Computed values

Ag5Sc (No. 12)
functional: DFT-r2SCAN
E_f: -0.10 eV/atom

Cd2Ba7Li2P12O40 (No. 2)
functional: DFT-PBEsol
mean atomic volume: 14.2 Å3/atom

AlYLu2O6 (No. 148)
functional: DFT-r2SCAN
theoretical density: 7.578 g/cc
average distance from each atom to its closest neighbor: 2.016 Å
a: 5.619 Å
cell length c: 13.51 Å
average distance from the Lu site to its 6 nearest neighbors: 2.274 Å

AlGaCo4Ti2 (No. 123), P4/mmm-type order, 33% pairs of dissimilar atoms
functional: DFT-PBEsol
N(E) within ~0.4 eV of EF: 0.736 states/eV per atom
total energy with respect to the P4/mmm configuration with 100% unlike-atom pairs: 89.93 meV atom⁻¹

Bi4Mg4Na2KCs (No. 107)
functional: PET-OMAD-S (machine-learned potential)
E_f: -0.44 eV/atom

Ga5Sb3S (No. 193)
functional: DFT-PBEsol
N(E) within ~0.4 eV of EF: 0.447 states/eV per atom

TaAlCa2O6 (No. 225), using the Sr2AlTaO6 cell parameters
functional: mBJ
calculated bandgap: 4.81 eV

SrCaFeN2 (C2/m)
functional: PET-OMat-S (machine-learned potential)
remark: not the ground state
lowest optical-branch frequency at the BZ center (negative for an imaginary mode): 101.2 1/cm

Ni3W (No. 194), biaxially strained by +3.6% in the (11-20) plane
functional: v2-sregTM
N(E) within ~0.2 eV of EF: 0.892 states/eV per atom

SrGe2I6 (No. 12), biaxially strained by -2% in the (001) plane
functional: rev-vdW-DF2
mean atomic volume: 38.5 Å3/atom

GaSc3Ba2O8 (No. 143), using the Ba2Al3GaO8 cell parameters
functional: DFT-r2SCAN
calculated Eg (direct): 4.143 eV

Al3Cu2 (No. 164), +2.4% strain applied along the [1-100] axis
functional: vdW-DF-cx
mean atomic volume: 15.0 Å3/atom

Al5Pt4Ge (No. 65)
functional: DFT-PBEsol
mean atomic volume: 15.1 Å3/atom

Hf2LiN3 (No. 164)
functional: DFT-PBEsol
remark: without LO-TO splitting
maximum zone-center phonon frequency (no LO-TO splitting): 641 1/cm

Sn3MgS4 (Pm-3m)
functional: DFT (LDA)
E_f: -0.67 eV/atom

K2BaMnV2O8 (P-3m1), +2% biaxial strain in the (11-20) plane, other dimensions held
functional: PBEsol+DMFT
largest long-lived d-shell local moment in the paramagnetic state: 4.792 μ_B
max. instantaneous d moment: 4.814 μ_B